Computed values

1. MoFe2B4 (molybdenum iron boride) [No. 71]: r2SCAN meta-GGA magnetic moment 0.29 μB/atom
2. MnFeP2S6 [C2]: rev-vdW-DF2 magnetic moment 0.78 μB/atom
3. copper chromium diselenide(11-20) surface [No. 160], 7.4 Å thick: DFT (PBEsol) magnetic moment 0.75 μB/atom
4. GeCrTe3 [No. 148], nanosheet, 2 layers thick: DFT (PBEsol) magnetic moment 0.60 μB/atom
5. KFe2As2 [I4/mmm], (101) surface, 3.6 Å film: AM05 magnetic moment 0.87 μB/atom
6. Fe3CoNi3 intermetallic [No. 44], (100) slab, 4.9 Å thick: DFT (PBEsol) magnetic moment 1.72 μB/atom
7. NaCr2S4 [P2/m]: DFT (PBE) magnetic moment 0.71 μB/atom
8. IrNi2Cu intermetallic [No. 47], (110) slab, 6.4 Å thick: DFT (PBE) (remark: doubtful) magnetic moment 0.36 μB/atom
9. B31 manganese phosphide(001) surface, 8.8 Å thick: DFT-LDA magnetic moment 0.83 μB/atom
10. FeCo2Ni intermetallic [No. 160]: DFT (PBE) magnetic moment 1.57 μB/atom
11. FeCo4 intermetallic [No. 139], (110) slab, 7.1 Å thick: DFT (PBE) magnetic moment 1.92 μB/atom
12. MoCrSi2 (molybdenum chromium silicide) [No. 4], (001) slab, 4.7 Å thick: DFT (PBEsol) (remark: doubtful) magnetic moment 0.08 μB/atom
13. CrTiCN [No. 160]: HSE06 hybrid DFT (remark: not the ground state) magnetic moment 0.68 μB/atom
14. CdCl2-type manganese chloride, nanosheet, 1 ML: DFT-LDA (remark: not the ground state) magnetic moment 1.67 μB/atom
15. L10 CoPt [P4/mmm], (110) surface, 5.6 Å film: DFT (PBE) magnetic moment 1.20 μB/atom
16. B2 MnNi: rev-vdW-DF2 magnetic moment 2.18 μB/atom
17. molybdenum mononitride, (11-20)-oriented film, ~7 Å thick, outermost Mo replaced by Ti: DFT (PBE) magnetic moment 0.08 μB/atom
18. Co2PdNi intermetallic [No. 166], (11-20) slab, 3.8 Å thick: DFT (PBEsol) magnetic moment 1.18 μB/atom
19. MnFeB2 (manganese iron boride) [No. 26], (010) slab, 4.0 Å thick: DFT (PBEsol) magnetic moment 0.66 μB/atom
20. L12 NiPt3 [No. 221]: DFT-LDA (remark: not the ground state) magnetic moment 0.32 μB/atom
21. Ta3HfMn2Sb2 (tantalum hafnium manganese antimonide) [No. 6]: DFT (PBEsol) magnetic moment 0.35 μB/atom
22. Fe2CoNi intermetallic [No. 47], (110) slab, 4.1 Å thick: DFT (PBE) magnetic moment 2.04 μB/atom
23. FeCoB2 [Pmn21], (100) surface, 7.5 Å film: WC magnetic moment 0.30 μB/atom
24. Cr2I5Br, nanosheet: vdW-DF2 magnetic moment 0.75 μB/atom